Computed values

Formula  Space group  System  Functional  Remark  ¹⁷O isotropic hyperfine coupling constant [MHz]  ¹⁷O anisotropic hfi parameter (A∥ − a)/2 [MHz]
monoclinic ZrO2  P21/c  Nb on Zr's site next to Sr on Zr's site, charge -2, spin 1/2, about C1 symmetry, nucleus: O with 3 Zr at 2.07 to 2.34 Å and 1 Nb at 2.29 Å, 2.29 Å from the atom with the most spin  r2SCAN on HSE06 geometries  in a test radical the isotropic part was over 25% off the all-electron value  -3.34  -2.86